Simulation summary

| formula | space group | functional | electronic density of states at the Fermi level N(EF) [per eV per atom] |
|---|---|---|---|
| monoclinic sodium iridate | C2/m | DFT-r2SCAN | 0.11 |
| monoclinic Au4HfPd | C2/m | DFT-r2SCAN | 0.30 |
| tetragonal MnTa8 | I4/mmm | DFT-r2SCAN | 1.10 |
| MgTiIn2 | P4/mmm | DFT-r2SCAN | 0.52 |
| tetragonal AgCIrLa2 | P4/mmm | DFT-r2SCAN | 0.36 |
| tetragonal BiCrPd14 | P4/mmm | DFT-r2SCAN | 1.27 |
| orthorhombic La3Mg2Sc | Cmmm | DFT-r2SCAN | 1.24 |
| cubic Ge4Ir4Sr3 | I-43m | DFT-r2SCAN | 0.62 |
| hexagonal B4MnSc | P6/mmm | DFT-r2SCAN | 0.27 |
| monoclinic Ba4Bi3O12Sr | C2/m | DFT-r2SCAN | 0.058 |
| monoclinic Ba3O6Ru | C2/m | DFT-r2SCAN | 0.48 |
| Ga2GePo | I-42d | r2SCAN+rVV10 | 0.001 |
| cubic EuGePt | P213 | DFT-r2SCAN | 0.46 |
| Mg3RhAl3Ge2 | P-62m | DFT-r2SCAN | 0.42 |
| CuMnCrSe4 | Imma | DFT-r2SCAN | 0.29 |
| tetragonal CaPd2Y2 | P4/mbm | DFT-r2SCAN | 0.88 |
| tetragonal Pd4PtSc5 | P4/mmm | DFT-r2SCAN | 0.58 |
| monoclinic SeTe2Y3 | C2/m | r2SCAN+rVV10 | 0.38 |
| tetragonal FeMgRh2 | P4/mmm | DFT-r2SCAN | 0.33 |
| tetragonal Ga8La2Pd | P4/mmm | DFT-r2SCAN | 0.39 |
| orthorhombic Al2Co2La5 | Pbam | DFT-r2SCAN | 0.63 |
| rhombohedral La2Mg16Zn | R3m | DFT-r2SCAN | 0.40 |
| tetragonal InNb2Ti | P4/mmm | DFT-r2SCAN | 1.06 |
| orthorhombic La4ScY | Cmmm | DFT-r2SCAN | 1.14 |
| orthorhombic Co2Hf3Si3 | Cmcm | DFT-r2SCAN | 0.50 |
| cubic calcium dodecaboride | Fm-3m | DFT-r2SCAN | 0.013 |
| Ti2MnIr2AuGa2 | Pmm2 | DFT-r2SCAN | 0.24 |
| trigonal CaSn2SrZn2 | P-3m1 | DFT-r2SCAN | 0.10 |
| trigonal diiron silicide | P-3m1 | DFT-r2SCAN | 0.27 |
| tetragonal AlHf2Ta | P4/mmm | DFT-r2SCAN | 0.92 |
| tetragonal CaGaGeRh2 | P4/nmm | DFT-r2SCAN | 0.39 |
| tetragonal MgNb2Rh2 | P4/mbm | DFT-r2SCAN | 0.68 |